Simulation summary

crystal, symmetry, case, theory, remark, result, experiment
NaCl-type LiH, -, -, GGA-PBE, -, unit cell dimension a 3.998 Å; ρ_calc 0.826 g/cc; average distance from each atom to its closest neighbor 1.999 Å; shortest H–X distance (X in the first shell) 1.999 Å; longest H–neighbour distance in the first coordination sphere 1.999 Å, "a = 4.08 Å (NaCl type, 298 K), density 0.78 g/cm³ (288 to 293 K)"
ZnV3, Pmm2, -, SevenNet-l3i5 (machine-learned potential), doubtful: it relaxed to a cell whose proportions differ from the given one's by over 8%; without LO-TO splitting, highest Γ-point phonon frequency 253 cm⁻¹, -
Chevrel-phase Mo6NaSe8, -, "+3% (10-10) biaxial strain, out-of-plane dimension fixed", GGA-PBEsol, -, density of states within about 0.4 eV of the Fermi energy 0.521 states/eV per atom; strain energy per atom 12.40 meV/atom; average in-plane stress (σ_xx + σ_yy)/2 (tensile > 0) 3.215 GPa, -
Zn2CdSeTe2, Cm, -, r2SCAN+rVV10, -, average electron effective mass 0.10 m0, -